{"formula": "GaB4N4P", "sg": "R3m", "xc": "PET-MAD-S 1.6 (machine-learned potential)", "Voigt–Reuss–Hill shear modulus [GPa]": 165.7, "VRH-averaged elastic modulus E [GPa]": 407.6, "elastic modulus C11 [GPa]": 419.4, "elastic modulus C12 [GPa]": 135.7, "elastic modulus C13 [GPa]": 124.5, "elastic modulus C33 [GPa]": 710.6}
{"formula": "K₆F₄BrCl", "sg": "C2/m", "xc": "PBEsol", "Voigt–Reuss–Hill shear modulus [GPa]": 11.04, "VRH-averaged elastic modulus E [GPa]": 28.46, "maximum zone-centre vibrational frequency of the computational cell [cm⁻¹]": 234.9, "enthalpy of mixing ΔH_mix from the Immm end members K₃F₂Br and K₃F₂Cl [meV per atom]": 1.707, "νH": 0.289, "longitudinal sound velocity vl (polycrystalline) [km s⁻¹]": 3.909}
{"formula": "strontium cadmium oxide (Sr₂CdO₃)", "sg": "Imm2", "xc": "PBEsol", "Voigt–Reuss–Hill shear modulus [GPa]": 55.29, "VRH-averaged elastic modulus E [GPa]": 139.9, "νH": 0.265, "longitudinal sound velocity vl (polycrystalline) [km s⁻¹]": 5.374, "aggregate shear-wave velocity VS [km s⁻¹]": 3.039}
{"formula": "CoFeO3", "sg": "R3c", "xc": "SevenNet-0 (machine-learned potential)", "Voigt–Reuss–Hill shear modulus [GPa]": 47.66, "VRH-averaged elastic modulus E [GPa]": 123.9, "elastic modulus C11 [GPa]": 167.4, "elastic modulus C12 [GPa]": 77.82, "elastic modulus C13 [GPa]": 64.69, "elastic modulus C33 [GPa]": 179.0}
{"formula": "InPS", "sg": "P2₁/m", "xc": "PET-OMat-S (machine-learned potential)", "Voigt–Reuss–Hill shear modulus [GPa]": 28.79, "VRH-averaged elastic modulus E [GPa]": 73.73, "νH": 0.280, "longitudinal sound velocity vl (polycrystalline) [km s⁻¹]": 4.497, "aggregate shear-wave velocity VS [km s⁻¹]": 2.485, "θD^el [K]": 298.2}
{"formula": "Hg-Hf-Pd compound HgHfPd", "sg": "P4/nmm", "xc": "SevenNet-l3i5 (machine-learned potential)", "Voigt–Reuss–Hill shear modulus [GPa]": 20.67, "VRH-averaged elastic modulus E [GPa]": 56.88, "elastic modulus C11 [GPa]": 114.8, "elastic modulus C12 [GPa]": 81.00, "elastic modulus C13 [GPa]": 55.42, "elastic modulus C33 [GPa]": 91.21}
{"formula": "ZnZr6Sn", "sg": "P-6m2", "xc": "PET-OMAD-S (machine-learned potential)", "Voigt–Reuss–Hill shear modulus [GPa]": 37.33, "VRH-averaged elastic modulus E [GPa]": 99.58, "elastic modulus C11 [GPa]": 143.9, "elastic modulus C12 [GPa]": 88.83, "elastic modulus C13 [GPa]": 65.21, "elastic modulus C33 [GPa]": 172.2}
{"formula": "Sr₂CN₂O", "sg": "R3̄m", "xc": "MACE-MPA-0 (machine-learned potential)", "Voigt–Reuss–Hill shear modulus [GPa]": 18.58, "VRH-averaged elastic modulus E [GPa]": 51.05, "elastic modulus C11 [GPa]": 99.49, "elastic modulus C12 [GPa]": 48.40, "elastic modulus C13 [GPa]": 48.21, "elastic modulus C33 [GPa]": 120.3}
{"formula": "zinc cadmium bromide (ZnCdBr₄)", "sg": "P222₁", "xc": "PET-MAD-S 1.6 (machine-learned potential)", "Voigt–Reuss–Hill shear modulus [GPa]": 4.31, "VRH-averaged elastic modulus E [GPa]": 11.12, "νH": 0.291, "longitudinal sound velocity vl (polycrystalline) [km s⁻¹]": 1.866, "aggregate shear-wave velocity VS [km s⁻¹]": 1.014, "θD^el [K]": 105.2}
{"formula": "Mg3Hg3S4Se2", "sg": "P4mm", "xc": "PET-OMat-S (machine-learned potential)", "Voigt–Reuss–Hill shear modulus [GPa]": 28.09, "VRH-averaged elastic modulus E [GPa]": 72.50, "elastic modulus C11 [GPa]": 112.6, "elastic modulus C12 [GPa]": 43.24, "elastic modulus C13 [GPa]": 41.03, "elastic modulus C33 [GPa]": 64.76}
{"formula": "cadmium mercury zinc telluride (CdHg₂Zn₂Te₅)", "sg": "R3m", "xc": "PET-MAD-S 1.6 (machine-learned potential)", "Voigt–Reuss–Hill shear modulus [GPa]": 16.73, "VRH-averaged elastic modulus E [GPa]": 44.25, "elastic modulus C11 [GPa]": 65.88, "elastic modulus C12 [GPa]": 29.05, "elastic modulus C13 [GPa]": 26.91, "elastic modulus C33 [GPa]": 77.63}
{"formula": "Nb-Mo-Cu-Al compound NbMoCu₂Al₄", "sg": "P4̄m2", "xc": "PET-OMat-S (machine-learned potential)", "Voigt–Reuss–Hill shear modulus [GPa]": 51.32, "VRH-averaged elastic modulus E [GPa]": 136.6, "elastic modulus C11 [GPa]": 177.3, "elastic modulus C12 [GPa]": 157.0, "elastic modulus C13 [GPa]": 92.30, "elastic modulus C33 [GPa]": 185.7}
{"formula": "NaCaLuF6", "sg": "P3", "xc": "SevenNet-0 (machine-learned potential)", "Voigt–Reuss–Hill shear modulus [GPa]": 43.51, "VRH-averaged elastic modulus E [GPa]": 111.1, "elastic modulus C11 [GPa]": 139.0, "elastic modulus C12 [GPa]": 53.43, "elastic modulus C13 [GPa]": 55.53, "elastic modulus C33 [GPa]": 141.7}
{"formula": "molybdenum boride (MoB₂)", "sg": "I4₁/amd", "xc": "MACE-MPA-0 (machine-learned potential)", "Voigt–Reuss–Hill shear modulus [GPa]": 140.9, "VRH-averaged elastic modulus E [GPa]": 366.7, "elastic modulus C11 [GPa]": 489.5, "elastic modulus C12 [GPa]": 257.0, "elastic modulus C13 [GPa]": 174.8, "elastic modulus C33 [GPa]": 570.6, "lab value": "MoB2 (phase not stated): Young's modulus 569 GPa"}
{"formula": "Ca₃At₂I₄", "sg": "P1̄", "xc": "PET-MAD-S 1.6+D3(BJ) (machine-learned potential)", "Voigt–Reuss–Hill shear modulus [GPa]": 7.48, "VRH-averaged elastic modulus E [GPa]": 18.72, "maximum zone-centre vibrational frequency of the computational cell [cm⁻¹]": 202.2, "enthalpy of mixing ΔH_mix from the P3̄m1 end members CaAt₂ and CaI₂ [meV per atom]": 19.10, "νH": 0.252}
{"formula": "NaLiSe", "sg": "P4/nmm", "xc": "LDA", "Voigt–Reuss–Hill shear modulus [GPa]": 22.46, "VRH-averaged elastic modulus E [GPa]": 55.68, "elastic modulus C11 [GPa]": 73.94, "elastic modulus C12 [GPa]": 9.22, "elastic modulus C13 [GPa]": 23.06}
{"formula": "BaSe₂S", "sg": "Cc", "xc": "PET-MAD-S 1.6+D3(BJ) (machine-learned potential)", "remark": "doubtful: it relaxed to a cell whose proportions differ from the given one's by over 8%", "Voigt–Reuss–Hill shear modulus [GPa]": 9.28, "VRH-averaged elastic modulus E [GPa]": 24.43, "νH": 0.316, "longitudinal sound velocity vl (polycrystalline) [km s⁻¹]": 2.876, "aggregate shear-wave velocity VS [km s⁻¹]": 1.492, "θD^el [K]": 155.6}
{"formula": "rubidium cesium hydride (Rb₄CsH₅)", "sg": "R3̄m", "xc": "optB88-vdW", "Voigt–Reuss–Hill shear modulus [GPa]": 8.32, "VRH-averaged elastic modulus E [GPa]": 21.37, "elastic modulus C11 [GPa]": 27.19, "elastic modulus C12 [GPa]": 10.77, "elastic modulus C13 [GPa]": 11.86}
{"formula": "Al₄TiGeO₁₀", "sg": "Amm2", "xc": "MACE-MPA-0 (machine-learned potential)", "Voigt–Reuss–Hill shear modulus [GPa]": 95.18, "VRH-averaged elastic modulus E [GPa]": 244.1, "νH": 0.282, "longitudinal sound velocity vl (polycrystalline) [km s⁻¹]": 8.964, "aggregate shear-wave velocity VS [km s⁻¹]": 4.939, "θD^el [K]": 752.4}
{"formula": "cadmium tin telluride (Cd₃SnTe₄)", "sg": "I4̄2m", "xc": "PET-OMat-S (machine-learned potential)", "remark": "doubtful: the cell is unstable against strain in DFT", "Voigt–Reuss–Hill shear modulus [GPa]": 6.41, "VRH-averaged elastic modulus E [GPa]": 18.01, "elastic modulus C11 [GPa]": 40.37, "elastic modulus C12 [GPa]": 28.25, "elastic modulus C13 [GPa]": 27.36, "elastic modulus C33 [GPa]": 40.70}
{"formula": "RbAlPH", "sg": "P6₃mc", "xc": "PET-OMAD-S (machine-learned potential)", "Voigt–Reuss–Hill shear modulus [GPa]": 24.18, "VRH-averaged elastic modulus E [GPa]": 60.22, "elastic modulus C11 [GPa]": 83.99, "elastic modulus C12 [GPa]": 35.60, "elastic modulus C13 [GPa]": 19.53, "elastic modulus C33 [GPa]": 52.72}
{"formula": "potassium lithium zinc oxide (KLiZnO₂)", "sg": "P3m1", "xc": "PET-OMAD-S (machine-learned potential)", "Voigt–Reuss–Hill shear modulus [GPa]": 43.78, "VRH-averaged elastic modulus E [GPa]": 109.2, "elastic modulus C11 [GPa]": 131.2, "elastic modulus C12 [GPa]": 46.87, "elastic modulus C13 [GPa]": 37.85, "elastic modulus C33 [GPa]": 141.6}
{"formula": "Sc2RuPd", "sg": "P4/mmm", "xc": "SevenNet-0 (machine-learned potential)", "Voigt–Reuss–Hill shear modulus [GPa]": 18.72, "VRH-averaged elastic modulus E [GPa]": 53.76, "elastic modulus C11 [GPa]": 174.2, "elastic modulus C12 [GPa]": 119.2, "elastic modulus C13 [GPa]": 124.2, "elastic modulus C33 [GPa]": 176.4}
{"formula": "Y-Ti-Al compound Y₂TiAl₉", "sg": "P3̄m1", "xc": "PET-OMAD-S (machine-learned potential)", "Voigt–Reuss–Hill shear modulus [GPa]": 55.41, "VRH-averaged elastic modulus E [GPa]": 135.3, "maximum zone-centre vibrational frequency of the computational cell [cm⁻¹]": 328.1, "enthalpy of mixing ΔH_mix from the Pm3̄m end members YAl₃ and TiAl₃ [meV per atom]": 23.31, "νH": 0.221, "longitudinal sound velocity vl (polycrystalline) [km s⁻¹]": 6.497}